Simulation summary

With optB86b-vdW on r²SCAN geometries, we obtain for bismuth diffusing by the vacancy mechanism in cubic NiAl (Pm-3m) (substitutional on the Al site, paired with V_Al) (remark: not checked against measurements; in the lowest pair an atom of Ni has filled the Al vacancy and left its own site empty) an Eb(solute–vacancy), with Eb > 0 for attraction of 0.94 eV.
Calculations on niobium diffusing by the vacancy mechanism in cubic Mo3Al (Pm-3n) (substitutional on the Mo site, paired with V_Mo) with optB86b-vdW on r²SCAN geometries (remark: not checked against measurements) yield an Eb(solute–vacancy), with Eb > 0 for attraction of 0.15 eV.
Calculations on iridium diffusing by the vacancy mechanism in tetragonal TiAl3 (I4/mmm) (starting from Ir_Al + V_Al, lowest-energy pair with Ir moved to the Ti site) with RPBE on r²SCAN geometries (remark: not checked against measurements; the host rearranges differently round the pair and the lone vacancy) yield an Eb(solute–vacancy), with Eb > 0 for attraction of 0.35 eV.
Calculations on titanium diffusing by the vacancy mechanism in hexagonal ZrB2 (P6/mmm) (substitutional on the Zr site, paired with V_Zr) with PBEsol on r²SCAN geometries (remark: not checked against measurements; may not be converged with the cell's size) yield an Eb(solute–vacancy), with Eb > 0 for attraction of 0.06 eV.
Calculations on yttrium diffusing by the vacancy mechanism in cubic AuAl2 (Fm-3m) (substitutional on the Al site, paired with V_Al) with PBEsol on r²SCAN geometries (remark: not checked against measurements; may not be converged with the cell's size) yield an Eb(solute–vacancy), with Eb > 0 for attraction of 0.68 eV.
With PBEsol on r²SCAN geometries, we obtain for La migration by the vacancy mechanism in Ti5Si3 (P63/mcm) (on Ti's site, paired with a vacancy of Ti) (remark: not checked against measurements) an Eb(solute–vacancy), with Eb > 0 for attraction of 0.55 eV.
Calculations on indium diffusing by the vacancy mechanism in cubic RuAl (Pm-3m) (substitutional on the Ru site, paired with V_Ru) with optB86b-vdW on r²SCAN geometries (remark: not checked against measurements) yield an Eb(solute–vacancy), with Eb > 0 for attraction of 0.21 eV.
With RPBE on r²SCAN geometries, we obtain for cadmium diffusing by the vacancy mechanism in cubic Mo3Si (Pm-3n) (substitutional on the Mo site, paired with V_Mo) (remark: not checked against measurements) an Eb(solute–vacancy), with Eb > 0 for attraction of 1.62 eV.
With r2SCAN, we obtain for lithium diffusing by the vacancy mechanism in trigonal Ni2Al3 (P-3m1) (substitutional on the Al site, paired with V_Al) (remark: not checked against measurements; the host rearranges differently round the pair and the lone vacancy; in the lowest pair an atom of Ni has filled the Al vacancy and left its own site empty) an Eb(solute–vacancy), with Eb > 0 for attraction of 0.15 eV.
Calculations on chromium diffusing by the vacancy mechanism in cubic HfN (Fm-3m) (substitutional on the Hf site, paired with V_Hf) with PBEsol on r²SCAN geometries (remark: not checked against measurements) yield an Eb(solute–vacancy), with Eb > 0 for attraction of 0.31 eV.
With r2SCAN, we obtain for osmium diffusing by the vacancy mechanism in tetragonal Ti2CN (I41/amd) (atomically ordered alloy, impurity substituting for titanium and paired with a vacant titanium site) (remark: not checked against measurements) an Eb(solute–vacancy), with Eb > 0 for attraction of 0.40 eV.
With optB86b-vdW on r²SCAN geometries, we obtain for bismuth diffusing by the vacancy mechanism in cubic ZrN (Fm-3m) (substitutional on the N site, paired with V_N) (remark: not checked against measurements) an Eb(solute–vacancy), with Eb > 0 for attraction of 0.22 eV.